First-principles data

* GeSiC₃ in Cm: vdW-DF3-opt2 D(E) averaged from about 0.4 eV below to about 0.4 eV above EF 0.136 states/eV per atom
* (010) YSc₂CuAl₃Ge₂ surface in Amm2, d_slab = 11.8 Å: v2-sregTM D(E) averaged from about 0.2 eV below to about 0.2 eV above EF 0.473 states/eV per atom
* NbW₃C₄ in Fmm2: r²SCAN density 13.46 g/cm³, nearest-neighbor distance averaged over all atoms 2.188 Å, cell length a 5.699 Å, b 5.890 Å, cell length c 10.18 Å, mean bond length at the W site for 6-fold coordination 2.210 Å
* (0001) Sr₃MnN₃ surface in P6₃/m, d_slab = 5.2 Å: PBEsol calculated energy band gap 0.00 eV
* (110) Y₂PtAg surface in P4/mmm, d_slab = 9.9 Å: PBEsol surface energy γ 1.09 J/m2
* Sr2MgGa3Sn4 in C222, neutral Sn vacancy (site 2 of 3), 30-atom cell: PBEsol D(E) averaged from about 0.4 eV below to about 0.4 eV above EF 0.414 states/eV per atom
* (101̄0) Ag₃AuSe₂ surface in R32, d_slab = 8.4 Å: LDA (remark: doubtful: it includes the strain energy of another functional's geometry) surface energy γ 0.36 J/m2
* (010) ZnGePAs surface in Cc, d_slab = 15.7 Å: r²SCAN ionisation energy 5.32 eV
* MgCdCuZn₃O₆ in P3: PBEsol formation energy per atom -1.36 eV atom⁻¹
* Sc₃Ge₄ in Cmcm: r2SCAN+D3(BJ)-ATM D(E) averaged from about 0.4 eV below to about 0.4 eV above EF 0.333 states/eV per atom
* (100) InGaN₂ surface in Pmc2₁, d_slab = 8.3 Å: HSE12 E_vac − E_CBM 4.06 eV
* TiPdGe in F4̄3m, Ge_Ti⁰, 24 atoms per supercell, pure elements as reference: PET-MAD-S 1.6 (machine-learned potential) formation enthalpy 2.05 eV
* Hf2ZnC in P21/m, neutral Zn vacancy, 32-atom cell: r²SCAN D(E) averaged from about 0.4 eV below to about 0.4 eV above EF 0.405 states/eV per atom
* (0001) Au₃Ag surface in P6₃/mmc, d_slab = 7.2 Å: EAM (force field) surface energy γ 0.95 J/m2
* Ti6AuAs2 in P31m, neutral As vacancy, 27-atom cell, from the pure elements: mBEEF (remark: doubtful: it includes the strain energy of another functional's geometry) formation enthalpy 4.72 eV
* Au₅Ag₂ in P1̄, V_Ag⁰, 28-atom supercell: GAM D(E) averaged from about 0.4 eV below to about 0.4 eV above EF 0.266 states/eV per atom
* MgScHfFe in P4mm: PBEsol (remark: without LO-TO splitting) highest phonon wavenumber at q = 0 (without LO–TO splitting) 243 1/cm
* black P in Cmce, Br substituting for P, 1 in 24: N12 calculated largest energy gap near the Fermi level 0.351 eV, calculated energy of the lowest unoccupied state relative to the highest occupied state 0.000 eV [measured: undoped P (black phosphorus, Cmce): band gap = 0.3 eV (bulk)]
* Mg₆ZnAl in P6̄m2, V_Al⁰, 48 atoms per supercell, pure elements as reference: HSE06 (remark: doubtful: it includes the strain energy of another functional's geometry) formation enthalpy 0.61 eV
* (110) TaW₂Mo₄ surface in I4mm, d_slab = 4.5 Å: HSE06 (remark: doubtful: it includes the strain energy of another functional's geometry) surface energy γ 3.30 J/m2
* (101̄0) MnAl₆Si₂ surface in P6̄2m, d_slab = 11.8 Å: BEEF-vdW calculated energy band gap 0.00 eV
* Pb₃Hf₂TiO₉ in P3m1, Nb_Hf (site 1 of 2), sublattice concentration 1/4: r²SCAN calculated largest energy gap near the Fermi level 2.762 eV, calculated energy of the lowest unoccupied state relative to the highest occupied state 0.000 eV
* aluminum monoselenide (AlSe) in P6₃mc, 2D slab, 2 ML: r2SCAN+D3(BJ) E_vac − E_CBM 3.83 eV
* (100) Pb₂AuI₇ surface in P1̄, d_slab = 12.9 Å: r²SCAN ionisation energy 6.17 eV